According to r²SCAN, BaCuIrS₃ [Cmcm, No. 63] has a theoretical minimum direct energy gap of 0.64 eV.
At the HSE level, Cs2CrSnBr6 [P4/mmm] shows a theoretical minimum direct energy gap of 0.47 eV.
According to HSE, bismuth indate [Pna2₁, No. 33] has a theoretical minimum direct energy gap of 4.37 eV, a theoretical Eg^SOC of 3.84 eV, a mass density of 8.71 g/cm³ and an energy above the convex hull of competing phases of 44 meV atom⁻¹.
At the HSE level, YCuSe2 [P3m1] shows a theoretical minimum direct energy gap of 2.54 eV, a mass density of 5.49 g/cm³ and an energy above the convex hull of competing phases of 8 meV atom⁻¹. As measured, YCuSe2 (trigonal, P-3) has a density of 5.57 g/cm³ (X-ray).
At the r²SCAN level, NaLi₂Br₃ [P3̄m1, No. 164] shows a theoretical minimum direct energy gap of 5.43 eV.
At the HSE level, Ba2ZnAs2 [Ibam] shows a theoretical minimum direct energy gap of 1.35 eV.
At the HSE level, KBiTe₂ [R3̄m, No. 166] shows a theoretical minimum direct energy gap of 1.87 eV and a mass density of 5.66 g/cm³.
At the HSE level, Zn3WN4 [Pmn21] shows a theoretical minimum direct energy gap of 4.08 eV.